DFT results

## chlorine-on-oxygen substitutional defect in amorphous indium-gallium-zinc oxide (In:Ga:Zn molar ratio of 5:1:3)
HISS results
remark: a learned potential made the glass; not checked against measurements; the sites that gave a value needn't be typical
RMS deviation of the O vacancy filling reaction energy from its site average (source ½Cl₂, q = 0 unfilled and +1 filled, electron chemical potential at the CBM): 0.73 eV
RMS deviation of the O vacancy filling reaction energy from its site average (source ½Cl₂, q = +2 unfilled and +1 filled, electron chemical potential at the CBM): 1.20 eV